Computed values

According to dielectric-dependent PBE0, an a-Zn0.7Ti0.3O1.11N0.12/ML MoTe2 stack (remark: a learned potential made the glass; this method failed its lab check) has a computed insulator gap of 3.948 eV.

According to r²SCAN with HSE06 band edges, a MgAu/AlAs(001) Schottky contact (remark: this method failed its lab check) has an electron barrier of 1.11 eV and a hole barrier of 0.88 eV.

According to r²SCAN, Pt in place of Sc at the interface of ScSi(010) on Si(001) (1.69×10¹⁴ per cm²) (remark: another sort of site lies lower; the Fermi level reaches a band edge; an idealized interface; this method failed its lab check) has an electron barrier of 0.07 eV and a hole barrier of 0.71 eV.

At the r²SCAN+rVV10 with HSE06 band edges level, orthorhombic Sr3As4(010) on cubic Si(100) shows a valence offset (film less substrate) of -0.14 eV and a conduction offset (film less substrate) of -0.12 eV.

At the r²SCAN+rVV10 level, the trigonal CaZn2P2(0001)/wolframite-type ZnWO4(010) interface shows a work of separation of 0.56 J/m², a shortest distance across of 2.17 Å and an interface dipole of 0.31 eV.

At the r²SCAN+rVV10 with dielectric-dependent hybrid r²SCAN band edges level, tetragonal CuInSe2(110) on B3 BeTe(110) shows a valence offset (film less substrate) of 0.04 eV.

According to r²SCAN, Cu on BP(110) has an interface energy of 1.85 J/m².

At the r²SCAN+rVV10 level, the cubic LaRh2(100)/tetragonal BaSrTi2O6(110) [perovskite (100)] interface shows a shortest distance across of 2.09 Å and an interface dipole of -0.19 eV.

According to r²SCAN+rVV10, the orthorhombic RuSb2(010)/scheelite-type CaZnF4(101) interface has a work of separation of 0.47 J/m², a shortest distance across of 2.02 Å and an interface dipole of -0.34 eV.

According to r²SCAN+rVV10, Pd(001) on orthorhombic perovskite-type CaTiO3(100) has a spacing of 1.73 Å.

At the r²SCAN+rVV10 with HSE06 band edges level, Cu(111) on C(001) (diamond structure) shows an electron barrier of 4.46 eV.

At the r²SCAN+rVV10 level, Ba(110) on MoSi-terminated A15-type Mo3Si(001) shows a work of separation of 2.08 J/m², a work of adhesion (at most twice the metal's surface energy) of 0.80 J/m², a contact angle of 0 degrees and a spacing of 2.70 Å.

According to r²SCAN with HSE06 band edges, a TiSi2/Si(111) Schottky contact, with interfacial Ge (remark: this method failed its lab check) has an electron barrier of 0.45 eV and a hole barrier of 0.67 eV.

At the r²SCAN with HSE06 band edges level, a ScZn/Si(111) Schottky contact (remark: this method failed its lab check) shows an electron barrier of 0.20 eV and a hole barrier of 0.92 eV.

At the r²SCAN+rVV10 level, the B3 AlSb(100)/PbFCl-type LaSF(001) interface shows a work of separation of 0.48 J/m², a shortest distance across of 2.35 Å and an interface dipole of 0.44 eV.

At the r²SCAN level, a ZrGe2/4H-SiC(0001) Schottky contact shows an interface energy of 1.57 J/m².

According to r²SCAN+rVV10 with HSE06 band edges, C49 HfGe2(010)/zinc-blende BN(110) (remark: this method failed a lab check: a barrier's change between two metals on one substrate) has an electron barrier of 2.58 eV and a hole barrier of 3.21 eV.

At the r²SCAN with HSE06 band edges level, a Cr3Si/Si(001) Schottky contact, with interfacial In (remark: this method failed its lab check) shows an electron barrier of 0.53 eV and a hole barrier of 0.59 eV.

According to r²SCAN+rVV10, the TiSi2(010) [Cmcm]/B1 ErAs(100) interface has a work of separation of 1.74 J/m², a shortest distance across of 2.56 Å and a contact potential of -0.39 eV.

According to HSE06+SOC, MgTe/Hg0.625Zn0.375Te on CdTe(001) has an electron barrier from the first layer into the second of -1.629 eV, a hole barrier from the first layer into the second of -1.019 eV, a computed first layer's gap of 2.935 eV and a computed second layer's gap of 0.287 eV.

According to r²SCAN with HSE06 band edges, a crystalline Ta3MoC4/a-ZrO2 gate stack, with 4.5 O/nm² at the interface (remark: a learned potential made the glass; doubtful) has a hole barrier of 2.58 eV.

At the r²SCAN+rVV10 level, the α-Ga(100)/cubic PbSe(111) interface (remark: this method failed a lab check: work of separation) shows a work of separation of 0.56 J/m².

At the r²SCAN+rVV10 with HSE06 band edges level, the Ta(100)/ML MoSe2 contact (remark: the sheet didn't stay whole; this method failed a lab check: a barrier's change between two contacts, against spectra) shows an electron barrier of 0.877 eV and a hole barrier of 0.928 eV.

According to r²SCAN+rVV10 with HSE06 band edges, cubic Ag2MoO4(111) on rhombohedral Al4C3(0001) has a valence offset (film less substrate) of -2.13 eV and a conduction offset (film less substrate) of -0.78 eV.